Calculated properties

Within HSE06, Mn3Ni2O24P6Ti in P1 is found to have a sizes of the largest moments within atomic spheres (Mn) of 3.30 μB and a sizes of the largest moments within atomic spheres (Ni) of 1.76 μB.
Within HSE06, Ac3Co2NaO9 in P321 is found to have a sizes of the largest moments within atomic spheres (Co) of 1.04 μB.
La2Mn2O7Ra in I4/mmm was studied in HSE06, where its sizes of the largest moments within atomic spheres (Mn) equals 3.53 μB.
C5H3CuN5O2 in C2/c was studied in HSE06, where its sizes of the largest moments within atomic spheres (Cu) equals 0.74 μB.
Br4Fr2NpO2 in P21/c was studied in HSE06, where its sizes of the largest moments within atomic spheres (Np) equals 0.83 μB.
Within HSE06, Ba2GaS5Ti in Cmc21 is found to have a sizes of the largest moments within atomic spheres (Ti) of 0.80 μB.
Cu7O16Y4 in P-1 was studied in HSE06, where its sizes of the largest moments within atomic spheres (Cu) equals 0.70 μB.
Within HSE06, Cl8CuGa2 in P21/c is found to have a sizes of the largest moments within atomic spheres (Cu) of 0.67 μB.
Within HSE06, CrF7Rb3 in P4/mbm is found to have a sizes of the largest moments within atomic spheres (Cr) of 1.63 μB.
Sr2FeTeO6 in P-1 was studied in HSE06, where its sizes of the largest moments within atomic spheres (Fe) equals 3.41 μB.
MgNa4Ni4O10 in P1 was studied in HSE06, where its sizes of the largest moments within atomic spheres (Ni) equals 0.89 μB.
Ag2F3 in C2/c was studied in HSE06, where its sizes of the largest moments within atomic spheres (Ag) equals 0.59 μB and its sizes of the largest moments within atomic spheres (F) equals 0.10 μB.